Task: estimate the r2SCAN result for Cd4Be3Si3O12Se (space group P-43n).
Answer: average self-force constant of Cd 138 N/m, average self-force constant of Be 252 N/m, average self-force constant of Si 743 N/m, average self-force constant of O 323 N/m and average self-force constant of Se 130 N/m

Q: What does r2SCAN + spin-orbit coupling give for Pb3Ti2O7 (space group I4/mmm)?
A: The intrinsic thermopower at 900 K with a scattering rate proportional to the density of states is 166 μV K⁻¹.